HSE06-D3(BJ)//r2SCAN+rVV10 predicts that the reaction [C5H4N]H* + MoCl5 → [C5H4N]MoCl4* + HCl at a full inhibitor layer of pyridine (bound by pyridine → C5H4N* + H*; 2.0 per nm²) on amorphous MoO3 with 4.1 OH per nm² (a model of molybdenum's native oxide) (1.46 nm² cell) (remark: not checked against measurements; a structure isn't fully relaxed; its electronic state is in doubt; may be too low, as electrons probably enter the slab's coarsely sampled conduction band; one patch of a glass that a learned potential made) has a ΔE, separated reactants → adsorbed products of -1.11 eV.
r2SCAN+rVV10 gives the reaction ZnEt2 → ZnEt* + Et* (ZnEt2 = diethylzinc) at a full inhibitor layer of butanethiol (bound by BuSH → C4H9S* + ½ H2; 5.6 per nm²), less one molecule per cell, on clean TiN(100) (1.78 nm² supercell) (remark: not checked against measurements; other bonds change too; the inhibitors move aside, over an unknown barrier; the reference layer relaxed to a lower form) a ΔE, separated reactants → adsorbed products of -0.30 eV.